DFT results

hybrid DFT (HSE06) predicts that AlNaSi2N4 (Pc, no. 7) has a calculated Eg^dir of 5.03 eV.